According to HSE06-D3(BJ)//r2SCAN+rVV10, the reaction O-H* + SiMe3Cl + NH3 → O-SiMe3* + NH3·HCl (first ligand exchange) on hydroxylated α-cristobalite SiO2(101) with 4.9 single silanols per nm² (surface cell area 1.63 nm²) (remark: r2SCAN+rVV10 missed its lab check on barriers; a higher saddle may lie on the way; the saddle covers only a later part of the step; the saddle covers only part of the step) has an Ea,rev (from adsorbed products) of 1.27 eV.
According to r2SCAN with HSE06 band edges, a Mo(Zr) center in lead zirconium oxide PbZrO3 (Pbam) (at the chemical-potential limit giving the lowest formation energy, Δμ(Mo) = -1.9 eV, Δμ(Zr) = -6.26 eV (elemental references)) (remark: not checked against measurements) has an E_f(q = +2, EF = E_VBM) of -3.75 eV, an E_f(q = +1, EF = E_VBM) of -1.52 eV, an E_f(q = 0, EF = E_VBM) of 1.03 eV, an E_f(q = -1, EF = E_VBM) of 3.77 eV, an E_f(q = -2, EF = E_VBM) of 7.71 eV and an E_f(q = -3, EF = E_VBM) of 11.26 eV.
At the r2SCAN ΔSCF level, a Si(Hf)-Lu(Hf) pair in monoclinic HfO2 (charge -1, atom: Si with 4 O at 1.63 to 1.71 Å, part of the defect) (remark: such values missed their lab check; the frozen core may make Si's shifts 10 to 20% too large) shows a Si 2p core-level shift with respect to Si_Hf in the 0 charge state of -0.34 eV, a Si 2p BE shift due to initial-state effects, relative to the Si-on-Hf defect at q = 0 of -0.38 eV and a final-state relaxation contribution to the Si 2p BE shift (reference: Si on the Hf sublattice at charge 0) of 0.04 eV.
At the r²SCAN level, ZrO2, polar orthorhombic Pca21 structure, O sublattice 1.56% vacant with no charge compensation (Zr32O63 supercell of a (001) film at +2% biaxial strain, uniform switching path through the tetragonal structure) (remark: not checked against measurements) shows an energy difference between the reversed and initial states at fixed dopant positions of 0.0 meV per formula unit and a ferroelectric polarization Ps along c, half of the total reversal 2P_s of 43.8 μC/cm2.
According to TASK, O on N's site with added H near the interface of Al2SiO5 on GaN(0001) (4.1 Å from the Al2SiO5/Ga-face GaN(0001) interface (interface 1), on the GaN side) (remark: one site in one model; its depth differs with its charge; the same calculation in HSE06 missed its lab check) has a (+2/0) charge transition level above the VBM of GaN of 1.88 eV.
According to HSE06 on r2SCAN geometries, Si_B at the B core of the 30° Shockley partial dislocation in BAs (F-43m) (Burgers vector 1/6⟨112⟩, line along ⟨110⟩, glide plane (111), core structure: glide set, with its core atoms paired along the line, one defect per 13.5 Å of line) (remark: the same calculation in r2SCAN missed its lab check in Si; includes the potential of a charged line, which depends on the cell) has an Eb to the dislocation (Eb > 0 attractive), EF − E_VBM = 0.12 eV of 1.01 eV and an Eb to the dislocation (Eb > 0 attractive), EF − E_VBM = 1.16 eV of 1.01 eV.
At the r2SCAN + T-matrix level, Rh on Mg's site in MgO (Fm-3m) (charge +1) (remark: not checked against measurements; the defect's scattering is probably a little low; a charged defect's resonance can depend on the cell's size) shows a lowest resonant phonon-scattering frequency, sharp or broad, from the scattering phase shifts of 14 THz.
At the r2SCAN+rVV10 level, a Hf atom (bonded to 4 I, and to 3 Si and 4 Ni of the surface) of intact adsorbed HfI4 on clean (010) face of orthorhombic NiSi (Pnma, shortest axis b) (θ = 0.89 nm⁻²) (remark: the thin slab distorts; the surface is metastable, as it has a lower form; partly dissociated, with a bond stretched by over 18%; at best metastable, as a reacted form is lower) shows a height above the topmost non-hydrogen atom of the adsorbate-free surface of 1.4 Å.
At the r2SCAN+rVV10 level, a slab model of the orthorhombic Pca21 ZrO2 (001) surface (free-standing, 6 cation layers) (polar axis c, with 1 × (O added as a peroxide) on each face per 27 Å² cell, faces named by its polarization as cut) (remark: not checked against measurements; the film left that phase as it relaxed, and what it became depends on the search) shows an excess stress per surface in the direction of the 5.06 Å cell edge (positive values tensile) of -0.06 N/m.
At the r2SCAN on r2SCAN+rVV10 geometries level, a C atom (in C4H12NSi; bonded to 3 H and C; one of 3 alike) of the adsorbed product of the step SiH2(NHtBu)2 → SiH2(NHtBu)* + NHtBu* on bare TiN(100) (coverage 0.86 per nm²) (remark: the program warned about the relaxation's electronic state; the product may have lower forms; the hole is probably overscreened in this small cell) shows a QTAIM charge of C in the presence of the core hole, including the hole's charge of -1.12 e and an increase in the adsorbate's Bader electron population with the core hole (an overestimate of the charge transfer) of 0.63.
At the PBEsol ΔSCF on r2SCAN+rVV10 geometries level, a surface N atom (bonded to 2 Si, and to Hf of the adsorbate; 0.2 Å below the adsorbate-free surface's top heavy atom; one of 3 alike) beside intact adsorbed Hf(NEtMe)4 on clean (0001) surface of β-Si3N4 (θ = 0.67 nm⁻²) (remark: its lab check passed, but had no case like this; the surface is metastable, as it has a lower form; partly dissociated, with a bond stretched by over 18%) shows a binding energy Eb of the nitrogen 1s level with respect to the vacuum level of the surface without adsorbates (calibrated to one measured line) of 402.14 eV and a N 1s binding energy shift relative to the substrate peak of -0.67 eV.
According to PBEsol on r2SCAN geometries, vacancy-mediated Fe diffusion in rhodium silicide RhSi (Pnma) (Rh-site species + V_Rh pair, cell setting with b < a < c) (remark: not checked against measurements; an upper bound; activation energies built on it missed their lab check) has an Em along [010] of 2.77 eV, an in-plane (001) migration barrier, upper bound of 2.77 eV, an upper bound on the 3D migration barrier of 3.25 eV and a highest saddle-point energy for solute jumps, relative to the most stable solute–vacancy pair of 2.83 eV.
According to RPBE, a H(i)-Cl(S) pair in 2H-WS2 (P6_3/mmc) (2H polytype, at the measured lattice, charge 0, Cs symmetry, local vibrational mode: the 3rd highest of 6, a bend or wag of H across its bonds to W and Cl) has a harmonic frequency ω of 589 cm^-1.
According to harmonic transition-state theory on optB88-vdW//rev-vdW-DF2, the elementary step N2H4* → NH2NH* + H* on PF3-covered Ir(111) with 2.9 preadsorbed PF3 per nm² (1.03 nm² surface supercell) (remark: the same calculation in rev-vdW-DF2 missed its lab check on clean surfaces' barriers; any barrier to entering the layer is left out) has a log10 of the reactive sticking probability at 300 °C, assuming no blocking by the layer of 0.0.
At the ωB97M-V/SMD//B3LYP-D4 level, the aqueous cleavage of the Si-O bond of Si(CH2OH)(OH)2-OSiH3 (a cluster model of a low-k film or a silane's monolayer) by HF (3 additional explicit water molecules, 1 M etchant, associative mechanism) (remark: this method missed its lab check) shows a ΔEel(separated reactants → product complex) of -48.4 kJ/mol.
At the RPBE//rev-vdW-DF2 level, the reaction Co(Me-amd)2* + H* → Co(Me-amd)* + HMe-amd* on Si-terminated CoSi2(111) precovered with 8.1 H per nm² (1.49 nm² cell, HMe-amd: N,N'-dimethylacetamidine, Me-amd: N,N'-dimethylacetamidinate) (remark: it may split as it lands; the layer has a lower arrangement that the search missed) shows a ΔE‡ from the separately adsorbed reactants of 1.26 eV.